Simulation summary

Formula  System  Method  Remark  ¹⁷O quadrupolar coupling constant C_Q [MHz]  Quadrupole asymmetry parameter η
InGaZnO4 (amorphous, low density, 5.24 g/cm³)  O atom (bonded to 2 In, 1 Ga and 1 Zn at 1.85 to 2.37 Å), melt-quench model no. 7, without defects  r2SCAN  such values missed their lab check; a learned potential made the glass  2.85  0.55